DFT results

formula  case  method  remark  result
A-La2O3  Sn at the La position, total magnetization (μB): 0 for q = -1, 1 for q = -2, metastable minimum for q = -1  DFT-HSE06  one charge is never the lowest (negative U); one vibration describes it poorly; such values missed their lab check  Huang Rhys factor (charge -1, from the geometry of charge -2) 79; effective phonon energy (charge -1, along the -1/-2 configuration coordinate) 21 meV; effective phonon energy (charge -2, along the -1/-2 configuration coordinate) 13 meV
2H-AlN  O at an interstitial site, spin-polarized, total moment 0 μB at charge state 0 and 1 μB at charge state -1  DFT-HSE06  one charge is never the lowest (negative U); one vibration describes it poorly; from an extrapolated curve; such values missed their lab check  Huang Rhys factor (charge -1, from the geometry of charge 0) 84
wurtzite GaN  H at an interstitial site adjacent to Sn at the Ga position, total magnetization (μB): 0 for q = +2, 1 for q = +1, metastable minimum for q = +2  HISS  one charge is never the lowest (negative U); the pair isn't bound at some charges; one vibration describes it poorly; such values missed their lab check  Huang Rhys factor (charge +2, from the geometry of charge +1) 35; effective phonon energy (charge +2, along the +2/+1 configuration coordinate) 44 meV; effective phonon energy (charge +1, along the +2/+1 configuration coordinate) 50 meV; emission width at 0 K (hole capture at charge +1) 0.39 eV
quartz-type GeO2  Mg at the Ge position, total magnetization (μB): 0 for q = 0, 1 for q = -1, metastable minimum for q = -1  DFT-HSE06  it has rearranged away from the named sites; one vibration describes it poorly; such values missed their lab check  Huang Rhys factor (charge 0, from the geometry of charge -1) 89; effective phonon energy (charge 0, along the 0/-1 configuration coordinate) 25 meV; effective phonon energy (charge -1, along the 0/-1 configuration coordinate) 28 meV; emission width at 0 K (hole capture at charge -1) 0.58 eV